r2SCAN on HSE06 geometries predicts that a defect pair of an Al dopant on a Ga site and a Li dopant on a Ga site in monoclinic gallium oxide (charge -1, spin 1/2, on the Ga site with 4 O at a mean 1.84 Å and the Ga site with 6 O at a mean 2.00 Å, about C1 symmetry, nucleus: Ga with 6 O at 1.84 to 2.15 Å, 4.28 Å from the atom with the most spin) (remark: the isotropic part lacks core polarization; in a test radical the isotropic part was over 25% off the all-electron value) has an isotropic ⁶⁹Ga hyperfine coupling a of -8.26 MHz and an axial ⁶⁹Ga hyperfine coupling b (A∥ = a + 2b) of 0.23 MHz.

r2SCAN on HSE06 geometries gives a defect pair of a Be dopant on a Ga site and F in an interstitial position in alpha-gallium nitride (charge -1, spin 1/2, about Cs symmetry, nucleus: Ga with 4 N at 1.96 to 1.97 Å, 2.46 Å from the atom with the most spin) (remark: the isotropic part lacks core polarization; in a test radical the isotropic part was over 25% off the all-electron value) an isotropic ⁶⁹Ga hyperfine coupling a of -83.4 MHz and an axial ⁶⁹Ga hyperfine coupling b (A∥ = a + 2b) of 2.72 MHz.

hybrid DFT (HSE06) predicts that a defect pair of a F dopant on an O site and a Ga dopant on a Hf site in ordered Hf0.5Zr0.5O2 [Pc] (polar orthorhombic phase, Hf and Zr in alternate (001) planes, charge +1, spin 1/2, on the O site with 2 Hf and 1 Zr at a mean 2.11 Å, about C1 symmetry, nucleus: Ga with 5 O at 1.89 to 2.05 Å, part of the defect, 2.02 Å from the atom with the most spin) (remark: a lower, rearranged state exists; the isotropic part lacks core polarization) has an isotropic ⁶⁹Ga hyperfine coupling a of -74.7 MHz and an axial ⁶⁹Ga hyperfine coupling b (A∥ = a + 2b) of -1.07 MHz.

PBEsol on HSE06 geometries gives Ga on Si's site next to S on O's site in α-quartz SiO2 [P3221] (charge 0, spin 1/2, about C1 symmetry, nucleus: Ga with 3 O at 1.76 to 1.79 Å and 1 S at 2.34 Å, part of the defect, 2.34 Å from the atom with the most spin) (remark: the isotropic part lacks core polarization) an isotropic ⁶⁹Ga hyperfine coupling a of -44.0 MHz and an axial ⁶⁹Ga hyperfine coupling b (A∥ = a + 2b) of -1.72 MHz.